Computed values

PBEsol ΔSCF on r²SCAN+rVV10 geometries gives a surface Ru atom (bonded to H, 6 Al and 4 Ru, and to C of the adsorbate; level with the adsorbate-free surface's top heavy atom) beside reacted SiMe3(NHSiMe3) (split into C5H16NSi2 (on Ru) and CH3 (on Ru)) on bare RuAl(110) (coverage 1.00 per nm²) (remark: its lab check passed, but had no case like this; its calibration, in a metal, may not carry over; other products may be lower) a core-level Ru 3d5/2 binding energy (from the Fermi level, calibrated to one measured line) of 278.81 eV.

r²SCAN ΔSCF on r²SCAN+rVV10 geometries gives a surface Ru atom (bonded to 9 Ru, and to C of the adsorbate; 0.1 Å above the adsorbate-free surface's top heavy atom) beside the adsorbed product of the step Me* → CH2* + H* (earlier: Me is adsorbed alone) on bare Ru(0001) (coverage 0.99 per nm²) (remark: the product may have lower forms) a core-level Ru 3d5/2 binding energy (from the Fermi level, calibrated to one measured line) of 279.77 eV, a core-level Ru 3d5/2 binding-energy shift (relative to the substrate's own line) of -0.22 eV, an initial-state part of the Ru 3d5/2 shift (relative to the substrate's own line) of -0.17 eV and a final-state (screening) part of the Ru 3d5/2 shift (relative to the substrate's own line) of -0.05 eV.